Formula; System; Method; Remark; Result
Py adsorbed on bare IrO2(110); coverage 0.83 per nm², intact; r2SCAN+rVV10; the thin slab distorts; "shortest bond from adsorbate N to surface Ir 2.06 Å; largest change in C-N bond length on adsorption 0.014 Å"
NH2 on Cl-precovered Ir(111) (7.8 Cl/nm²); 1.03 nm² cell; rev-vdW-DF2; "the layer rearranges into a higher form than its reference, and a lower one may exist; the search may have missed a lower arrangement of the layer"; "shortest bond from adsorbate N to surface Ir 2.03 Å; N-H bond length within the adsorbate 1.03 Å"